Computed values

[HSE06] Hf₂CSe MAX phase: D(E) averaged from about 0.2 eV below to about 0.2 eV above E_F = 0.158 states/eV per atom
[rVV10] ZrTi₂Se₆ (space group R3̄), +1.5% biaxial strain in the (0001) plane: D(E) averaged from about 0.2 eV below to about 0.2 eV above E_F = 0.274 states/eV per atom, elastic strain energy = 3.660 meV atom⁻¹, average in-plane stress (tensile positive) = 1.646 GPa
[r2SCAN] PdPtSi₂ (space group Pmn2₁): D(E) averaged from about 0.2 eV below to about 0.2 eV above E_F = 0.254 states/eV per atom
[PBEsol] HfCuSn (space group P6₃mc), +1% uniaxial strain along [1-100]: D(E) averaged from about 0.2 eV below to about 0.2 eV above E_F = 0.378 states/eV per atom, elastic strain energy = 0.864 meV atom⁻¹, uniaxial stress (tension positive) = 1.576 GPa
[HISS] Hf₃O (space group R3̄c): D(E) averaged from about 0.2 eV below to about 0.2 eV above E_F = 0.188 states/eV per atom
[r2SCAN+rVV10] Nb4AlSiN2 (space group P-6m2): D(E) averaged from about 0.2 eV below to about 0.2 eV above E_F = 0.381 states/eV per atom
[MN12-L] WRh₂Al (space group P4/mmm) (remark: doubtful: the average over energy may be far from the value at the Fermi level itself, and can even change the other way): D(E) averaged from about 0.2 eV below to about 0.2 eV above E_F = 0.273 states/eV per atom, average v_F = 6.906 10⁵ m/s
[HSE06] InSnO₂ (space group R3̄m): D(E) averaged from about 0.2 eV below to about 0.2 eV above E_F = 0.118 states/eV per atom